Q: What does PET-OMat-S (machine-learned potential) give for NiPtCo4 [P6/mmm]?
A: The G_H is 72.09 GPa, the VRH Young's modulus is 192.2 GPa, the elastic constant C11 is 337.4 GPa, the elastic constant C12 is 137.4 GPa, the elastic constant C13 is 103.7 GPa and the elastic constant C33 is 359.7 GPa.